First-principles data

Crystal, Symmetry, Functional, Result
La2Pd3AuGe4, P-4m2, r2SCAN, nearest neighbours (Pd–Ge) 2.48 Å; nearest neighbours (Au–Ge) 2.60 Å; nearest neighbours (La–Ge) 3.34 Å
TlRhS2O8, C2/m, r2SCAN, energy above hull 0.0 meV/atom; cohesive energy 4.30 eV/atom; density 4.90 g/cm³; formation energy with spin-orbit coupling -1.272 eV/atom